DFT results

Q: What does mBEEF give for L12 Pt3Sn [Pm-3m]?
A: The density of states within about 0.4 eV of the Fermi level is 0.338 states/eV per atom.

Q: What does HISS give for a neutral Ru-on-Pt antisite defect (next to 8 Pt and 4 Ru) in Ru4Pt3 [#139] (cell size N_atoms = 35)?
A: The density of states within about 0.4 eV of the Fermi level is 0.660 states/eV per atom.

Q: What does r²SCAN+rVV10 give for the (101) surface of Pb2SSe [I41/amd] (10.7 Å film)?
A: The ionization potential is 4.66 eV.

Task: estimate the DFT-HSE06 result for the (110) surface of Sc3MnNi2 [#123] (6.6 Å thick film).
Answer: density of states within about 0.2 eV of the Fermi level 0.419 states/eV per atom, spin polarisation near the Fermi level 7.47 % and largest spin moment on one atom 4.345 μB

Task: estimate the DFT-r2SCAN result for SnSi3C2Ge2 [Fmm2] (remark: doubtful).
Answer: density of states within about 0.4 eV of the Fermi level 0.216 states/eV per atom

Task: estimate the HISS result for the (10-11) surface of Y2Hf2Ir3 [#166] (7.8 Å thick film) (remark: doubtful: it includes the strain energy of another functional's geometry).
Answer: surface energy 2.11 J/m²

Q: What does BEEF-vdW give for AuSn2Sb [#160]?
A: The density of states within about 0.2 eV of the Fermi level is 0.511 states/eV per atom and the mean Fermi velocity is 8.306 10⁵ m/s.

Task: estimate the DFT-r2SCAN result for the (100) surface of NbWGe2Si2 [#12] (16.3 Å thick film).
Answer: surface energy 1.73 J/m²

Q: What does DFT (LDA) give for the (11-20) surface of Al2PAs [#166] (9.0 Å thick film)?
A: The work function is 4.90 eV.

Q: What does PBEsol+SOC give for Ba2UMnS5O [I4mm]?
A: The largest spin moment on one atom is 3.913 μB and the largest orbital moment on one atom, in size is 0.631 μB.

Task: estimate the HSE06+D3 result for a two-dimensional crystal of MgSn4ZnO6 [#8] (2 ML) (remark: doubtful).
Answer: hole mass (harmonic mean over directions) 1.468 m_e

Q: What does DFT-r2SCAN give for the (100) surface of NiAl2 [#139] (6.0 Å thick film) (remark: doubtful)?
A: The density of states within about 0.2 eV of the Fermi level is 0.611 states/eV per atom.

Task: estimate the HSEsol result for a two-dimensional crystal of Hf3TiSe8 [#10] (2 ML) (remark: doubtful: this k-mesh is coarse for a metal).
Answer: electron affinity 5.16 eV

Task: estimate the MS-B86bl result for Hf4P5 [#87].
Answer: volume 19.4 Å³ per atom

Q: What does MACE-MPA-0 (machine-learned potential) give for W3TeO12 [#148]?
A: The transverse speed of sound in a polycrystal is 3.436 km/s and the elastic Debye temperature is 467.9 K.

Task: estimate the SCAN result for Fe6NiPtN2 [Fm-3m].
Answer: density of states within about 0.4 eV of the Fermi level 0.724 states/eV per atom, spin polarisation near the Fermi level -75.65 % and largest spin moment on one atom 2.789 μB